formula	space group	system	theory	remark	result
a free-standing (100) film of 6 cation layers cut from non-polar orthorhombic (Pbcn) Hf0.5Zr0.5O2	-	indexed on a 4.9 × 5.7 × 5.2 Å cell, Hf and Zr in alternate planes, with 1 HF taken up on each face per 30 Å² cell	PBEsol on r2SCAN+rVV10 geometries	not checked against measurements; sensitive to the arrangement of H	magnitude of the difference between its faces' vacuum levels 0.01 eV
amorphous In-Ga-O with In:Ga = 1:2	-	O atom (bonded to 2 In and 2 Ga; 3.71 Å from the defect) at an O vacancy holding one H (charge +1; as H on metal; the missing O was bonded to 1 In and 3 Ga; nearest metals Ga at 1.9 Å, Ga at 1.9 Å, Ga at 2.2 Å, In at 2.3 Å and Ga at 3.4 Å)	r²SCAN	such values missed their lab check; a learned potential made the glass	quadrupole coupling C_Q of ¹⁷O -2.61 MHz; field-gradient asymmetry η 0.64
HCOOH adsorbed on Ru(10-15) precovered with 1.2 dmbd per nm²	-	1.69 nm² cell, dmbd: 2,3-dimethylbutadiene	optB88-vdW//rev-vdW-DF2	the same calculation in rev-vdW-DF2 missed its lab check on clean surfaces; an adsorbed state may be short-lived; the clean surface's cell may differ in width	change in adsorption energy from the clean surface (positive if weaker) -0.04 eV
single Zr adatom on uncoated GaN(10-10)	-	-	GGA-PBEsol	the same calculation in r2SCAN+rVV10 missed its lab check on metal adatoms; the adatom is metastable, as it's lower once it enters or rearranges the surface	adsorption energy from the free atom (negative if bound) -6.144 eV
interstitial N at the coincidence interface of Si-terminated CoSi2(111) with Ta-terminated WC-type TaN(0001)	-	one solute atom per 0.86 nm², matched at 7:12 surface cells, rotated by 10.9°, TaN strained by -2.2% and -2.2%	GGA-PBEsol	the same calculation in r2SCAN missed its lab check; an idealized interface, with no sites tried inside the TaN; the conductor would break within itself first	Rice-Wang change in the work of separation per solute atom (negative if embrittling) (solute on the CoSi2 fracture surface) 0.83 eV
C_2O≡Si• center near the SiO2/3C-SiC(001) interface	-	0.8 Å into the 3C-SiC from interface 1, total charge 0, reaction: Si• + HF → Si-F + H	RPBE + transition-state theory with a kT/h prefactor	one path at one site in one model; the released atom ends up bonded, not free; not checked against measurements	log10 of the zero-point-corrected forward rate per second (at 125 °C) -7.8; log10 of the zero-point-corrected forward rate per second (at 400 °C) 0.9
amorphous In-Zn oxide (In:Zn = 2:1)	-	O atom (bonded to 3 In and 1 Zn; 3.17 Å from the defect) at an O vacancy (charge +2; the missing O was bonded to 3 In and 1 Zn; nearest metals Zn at 2.0 Å, In at 2.4 Å, In at 2.5 Å, In at 2.6 Å and In at 3.3 Å)	r²SCAN	not checked against measurements; a learned potential made the glass; without the cell's charged background, about 0.2 eV higher per unit of positive charge; with the core hole its sign may differ	initial-state O 1s binding-energy shift (relative to its element's mean in the defect-free film) 0.46 eV; initial-state O 1s binding-energy shift (relative to the same atom without the defect) 0.49 eV
hydrolysis of the Si–O bond of Si(CH3)(OH)2-OSiH3 (a low-k organosilicate cluster model) in aqueous solution	-	+6 explicit H2O, pure H2O, direct, no adduct, not the lowest path found	ωB97M-V/SMD//B3LYP-D4	this method missed its lab check	Gibbs energy barrier at 25 °C (largest rise from the reactants or any minimum reached first) 109.8 kJ/mol
alpha-quartz SiO2	#154	aluminum-sodium pair (Al_Si–Na_i), charge -1, spin 1/2, about C1 symmetry, nucleus: Si with 4 O at 1.65 to 1.78 Å, with the most spin	DD-PBE0 on HSE06 geometries	this charge is never the stable one	net spin on the atom (in its Voronoi cell) 0.571 electrons
Ti5Si3	#193	germanium at the titanium position (Ge_Ti), most favorable crystallographically distinct site	r²SCAN	-	magnetic moment of Ge 0 μB; relaxation volume -0.5 Å³; shortest Ge-Ti distance 2.49 Å; shortest Ge-Si distance 2.69 Å
TaN	#187	Pd solute, chemical-potential range limited by precipitation of the pure elements or by vacancies forming spontaneously, without other compounds as competing phases	r²SCAN	not checked against measurements	equilibrium activation energy of diffusion as an interstitial, from its most stable site (Ta-rich) 10.33 eV; equilibrium activation energy of diffusion as an interstitial, from its most stable site (N-rich) 12.98 eV
amorphous In-Ga-Zn-O (In:Ga:Zn = 4:2:3)	-	Ga atom (bonded to 5 O; to 4 O without the defect; 3.51 Å from the defect) at an O vacancy (charge 0; the missing O was bonded to 2 In and 1 Zn; nearest metals In at 1.8 Å, Zn at 2.0 Å, In at 2.1 Å, In at 3.5 Å and Ga at 3.5 Å)	LAK on r2SCAN geometries	such values missed their lab check; a learned potential made the glass	quadrupole coupling C_Q of ⁷¹Ga -17.7 MHz
amorphous Al2O3 with 7.2 OH per nm²	-	C atom (in a molecule with no bond to the surface; bonded to 3 H and Si; one of 3 alike) of intact adsorbed SiMe3(NEt2), coverage 0.90 per nm²	r2SCAN+rVV10	one small patch, and a learned potential made the glass; the surface is metastable, as it has a lower form	shortest bond length C-H 1.09 Å; longest bond length C-H 1.10 Å; bond length C-Si 1.87 Å; height above the adsorbate-free surface's top heavy atom 1.2 Å
Ba/Mo-codoped HfO2 in the antipolar Pbca phase, 3.12 cation% Ba and 3.12 cation% Mo	-	zero stress, one Hf30BaMoO64 special quasirandom structure (SQS)	GGA-PBEsol	not checked against measurements	energy relative to the polar Pca21 phase -19.4 meV per formula unit
amorphous Ga-Zn-O with Ga:Zn = 1:2	-	Ga atom (with a share of the trapped electrons; neighbours O at 1.89, 1.89 and 2.06 Å; nearest metal Zn at 2.52 Å; 1.95 Å from the defect) at an O vacancy (charge 0; the missing O was bonded to 2 Ga and 1 Zn; nearest metals Zn at 1.5 Å, Ga at 1.9 Å, Ga at 2.4 Å, Zn at 3.2 Å and Zn at 3.4 Å)	r²SCAN	a learned potential made the glass	gain of s electrons in the atom's sphere (relative to the same atom without the defect) 0.11
cyclo[CCH2CH2CHCHCH2CH2CH] on O-precovered Rh(211) (15.0 O per nm²)	-	periodic surface cell of 1.07 square nanometres	r2SCAN+rVV10//rev-vdW-DF2	the same calculation in rev-vdW-DF2 missed its lab check on clean surfaces; the surface itself rearranges; the search may have missed a lower arrangement of the layer; the slab's lower magnetic state isn't used	formation energy (against CH4(g) and H2(g)) 8.67 eV; change in adsorption energy from the clean surface (positive if weaker) 2.26 eV
Si–N bond cleavage by aqueous H2F3⁻ in the silicon nitride cluster model Si(NH2)(OH)2-N(SiH3)2	-	associative attack at 1 molar etchant, with 3 more water molecules included explicitly	ωB97M-V/SMD//B3LYP-D4	this method missed its lab check; probably overstates the barrier, as another protonated group would leave first; ωB97M-V's Si-N barriers are far below those from measured etch rates	Gibbs energy barrier at 25 °C (largest rise from the reactants or any minimum reached first, even off the path) 32.4 kJ/mol; log10 of the Eyring rate per bond in s⁻¹ (25 °C, 1 mol/L of etchant) 7.1
the reaction Ir(CH2CHCH2)* + O* → Ir* + CH2CH(CH2)O* on Ir(100)	-	-	RPBE//rev-vdW-DF2	this method puts whole depositions too far uphill	reaction energy (each species adsorbed separately) 0.35 eV
the reaction Sc(Me-amd)Cp2* → Sc(cyclo[CCHCHCHCH])(Me-amd)(Cp)* + H* on Al/Sc-terminated Al3Sc(111) precovered with 3.4 C2H5 per nm²	-	2.03 nm² cell, Me-amd: N,N'-dimethylacetamidinate	rev-vdW-DF2	-	C-H distance in the transition state (breaking bond) 1.65 Å; magnitude of the transition state's imaginary frequency (rigid slab) 1084 cm-1; net Bader charge on the adsorbate in the transition state -0.86 e; zero-point correction to the forward barrier -0.22 eV
w-AlN	-	molybdenum at the aluminum position (Mo_Al), charge 0, spin 1/2, about Cs symmetry, nucleus: N with 3 Al at 1.87 to 1.89 Å and 1 Mo at 1.98 Å, 1.98 Å from the atom with the most spin, mean of 2 alike	DD-PBE0 on HSE06 geometries	the ground state is unsure; the sign means little, as η is near 1	quadrupole coupling eQVzz/h of ¹⁴N -0.46 MHz
Pd substituting for one Si atom in the outermost atomic layer of Si-terminated NiSi2(111)	-	-	RPBE on rescaled rev-vdW-DF2 geometries	the same calculation in rev-vdW-DF2 missed its lab check on pure metals	substitution energy (Pd taken from solid Pd, Si returned to solid Si) 0.35 eV; segregation energy (from the like site 4.6 Å deep, negative if this site is favored) 0.88 eV
amorphous In-Ga-Zn-O (In:Ga:Zn = 3:1:1)	-	O atom (bonded to 2 In and 1 Zn; 2.79 Å from the defect) at an O vacancy holding two H (charge 0; as two H on metals; the missing O was bonded to 3 In and 1 Zn; nearest metals In at 2.1 Å, In at 2.1 Å, Zn at 2.3 Å, In at 2.5 Å and Zn at 2.9 Å)	r²SCAN	such values missed their lab check; a learned potential made the glass	quadrupole coupling C_Q of ¹⁷O 4.61 MHz; field-gradient asymmetry η 0.89
C-type Y2O3	-	germanium-silicon pair (Ge_Y–Si_Y), most stable configuration of each charge state	DD-r2SCAN	not checked against measurements	relaxation volume (charge +2, Fermi level at the valence band top) -23.7 Å³; relaxation volume (charge +2, Fermi level at the conduction band bottom) -14.3 Å³; slope of the formation energy with tensile biaxial strain in the (001) plane (charge +2, Fermi level at the valence band top, minimum over orientations) 114 meV/%; slope of the formation energy with tensile biaxial strain in the (001) plane (charge +2, Fermi level at the valence band top, maximum over orientations) 322 meV/%; slope of the formation energy with tensile strain under uniaxial stress along [110] (charge +2, Fermi level at the valence band top, minimum over orientations) -13 meV/%; slope of the formation energy with tensile strain under uniaxial stress along [110] (charge +2, Fermi level at the valence band top, maximum over orientations) 147 meV/%
vacant O site near the interface of (001)-oriented monoclinic HfO2 on amorphous SiO2	-	0.5 Å into the monoclinic HfO2 from interface 2, total charge 0, reaction: the O vacancy + H2 → 2 H on its cations	HISS + transition-state theory with a kT/h prefactor	one path at one site in one model; not checked against measurements	log10 of the zero-point-corrected reverse rate per second (at 125 °C) -20.8; log10 of the zero-point-corrected reverse rate per second (at 400 °C) -6.8
cubic BAs	F-43m	Si on As's site next to a vacancy of B, in its lowest form at each charge	DD-r2SCAN	not checked against measurements	transition level above valence band (0/-1) 0.64 eV; pressure coefficient of the transition level's height above the valence band (0/-1) -9 meV/GPa; pressure coefficient of the transition level's depth below the conduction band (0/-1) 3 meV/GPa
hydroxylated monoclinic HfO2(-111), with 2.3 terminal OH and 2.3 bridging OH per nm²	-	reaction O-H* + SnI4 → O-SnI3* + HI (first ligand exchange), 1.31 nm² cell	r2SCAN+rVV10	this method missed its lab check on barriers	activation barrier (from an intermediate) 1.01 eV; transition-state energy (relative to the separated reactants) -0.87 eV; reverse barrier (from an intermediate) 0.92 eV; overall barrier (largest rise from any state to a later one, desorption included) 1.61 eV
supported nickel cluster of 6 atoms on uncovered CoSi2(111) (Si-Co-Si trilayer-terminated)	-	no reaction with the surface	r2SCAN+rVV10	this method missed its lab check; a larger cell may hold a lower, longer shape; rests on an intact structure that is metastable against reacting with the surface; the flat form isn't level	energy of the heaped or upright form less the flat-lying form 2.13 eV
gas-phase conversion of ZrF4 to Zr(SiHCl2)F3 via silylation by SiH2Cl2 with release of HF	-	-	ωB97M-V//ωB97X-D3(BJ)	not checked against measurements; the saddle lies below the separated products	activation enthalpy at 298 K (from separated reactants, singlet path) 200.9 kJ/mol
gaseous SbO(OH)	-	name: hydroxooxoantimony	binary-encounter-Bethe (BEB) theory on G0W0 levels//ωB97X-D3(BJ)	not checked against measurements	total electron-impact ionization cross section at 12 eV 0.293 Å²; total electron-impact ionization cross section at 15 eV 1.26 Å²; total electron-impact ionization cross section at 20 eV 2.97 Å²; total electron-impact ionization cross section at 30 eV 5.36 Å²; total electron-impact ionization cross section at 50 eV 7.40 Å²; total electron-impact ionization cross section at 70 eV 7.92 Å²
amorphous InGaZnO4 with a surface OH density of 6.9 nm⁻²	-	band of the bend of OH bonded to Ga and In (the higher in wavenumber of 2 such; one mode per cell) at the reacting site before the step O-H* + HfCl4 → O-HfCl3* + HCl, slab model with a cell area of 1.2 nm²	rev-vdW-DF2	not checked against measurements; one small patch, and a learned potential made the glass	infrared intensity (per cell, field normal to the surface) 4.7 km/mol
reaction Ni(acac)* → Ni* + acac* on Ni/Si-terminated NiSi(010) (axes b < a < c)	-	acac: acetylacetonate	harmonic transition-state theory on optB88-vdW//rev-vdW-DF2	the same calculation in rev-vdW-DF2 missed its lab check on barriers; the surface itself rearranges; no saddle was found on the path	log10 of the forward rate constant in s⁻¹ (200 °C) 6.9; log10 of the forward rate constant in s⁻¹ (300 °C) 8.3; log10 of the forward rate constant in s⁻¹ (400 °C) 9.2; log10 of the backward rate constant in s⁻¹ (300 °C, per site at unit coverages) -3.3
gas-phase dissociative electron attachment e⁻ + MgCl(NHtBu) → MgCl + NHtBu⁻	-	-	CCSD(T)//ωB97X-D3(BJ)	not checked against measurements	thermochemical threshold energy at 0 K 2.58 eV